## bare TiN(100), reaction [CH3O]* + Ru(tmm)(CO)3 → [CH3O]Ru(tmm)(CO)2* + CO (Ru(tmm)(CO)3 = tricarbonyl(trimethylenemethane)ruthenium) at a full inhibitor layer of trimethoxy(propyl)silane (bound by Si(nPr)(OMe)3 → SiC5H13O2* + CH3O*; 1.7 per nm²), 1.78 nm² cell, gas at 10 Pa
transition-state theory on r2SCAN+rVV10 results
remark: not checked against measurements; from a constrained structure, not a true saddle; its electronic state is in doubt; the constraint may raise the top; with estimated vibrations
Arrhenius activation energy of the reaction from the adsorbed state (250 °C): 2.20 eV
log10 of the prefactor of the reaction from the adsorbed state in s⁻¹ (250 °C): 13.2
log10 of the rate constant of the reaction from the adsorbed state in s⁻¹ (250 °C): -8.1

## the gas-phase reaction BFCl2 → BFCl + Cl
PBE0-D3(BJ) results
B-Cl distance to the leaving ligand in the reactant: 1.739 Å
total Wiberg-Mayer bond order to the leaving ligand: 1.21
relaxed force constant of the bond that breaks: 370 N/m
Bader charge on the leaving ligand in the reactant: -0.70 e
electronic dissociation energy to unrelaxed fragments: 506 kJ/mol